Simulation summary

When a surface Ni atom (bonded to 6 Al and 4 Ni, and to Si of the adsorbate; 0.1 Å below the adsorbate-free surface's top heavy atom) beside reacted SiH(NMe2)3 (split into C6H18N3Si (on Al and Ni) and H (on Ni)) on NiAl(110) (clean surface) (areal coverage of 1.08 per square nanometer) is calculated with RPBE ΔSCF on r2SCAN+rVV10 geometries (remark: its lab check passed, but had no case like this; other products may be lower), the Ni 2p3/2 binding energy (referenced to the Fermi level, calibrated to one measured line) is 853.34 eV and the XPS chemical shift of Ni 2p3/2 from the substrate component is 0.47 eV. When a surface Ni atom (bonded to 5 Si, and to Si of the adsorbate; 1.4 Å below the adsorbate-free surface's top heavy atom) beside reacted SiH2 (split into SiH (on Ni and Si) and H (on Ni)) on bare, unpassivated NiSi(010) (space group No. 62, Pnma setting, b shortest) (areal coverage of 0.89 per square nanometer) is calculated with PBEsol ΔSCF on r2SCAN+rVV10 geometries (remark: its lab check passed, but had no case like this; the thin slab distorts; the surface is metastable, as it has a lower form; its calibration, in a metal, may not carry over; other products may be lower), the Ni 2p3/2 binding energy (referenced to the Fermi level, calibrated to one measured line) is 853.39 eV.